Simulation summary

crystal  space group  method  volume per atom [A^3/atom]
Fe2Co3Al  P-3m1, No. 164  r2SCAN  11.4
Zn2WO4  C2/c, No. 15  r²SCAN+U  13.4
Ag2HgSnSe2S2  C2, No. 5  r²SCAN+rVV10  25.8
GeV2O6  P-1, No. 2  r²SCAN+U  10.3
Ga4GeSb2Te  I-42m  HSE06  27.8
Ba12Ir2Au5  C2/m, No. 12  r2SCAN  42.3
Li2MgZrO4  I-4m2, No. 119  r2SCAN  9.9
HfTiIr  I4mm, No. 107  r2SCAN  16.9